First-principles data

[r²SCAN+rVV10] AgAuCl4 [C2/c]: D_calc = 5.15 g/cc, decomposition energy ΔEd (compound minus competing phases) = -46 meV atom⁻¹, E_coh = 2.61 eV atom⁻¹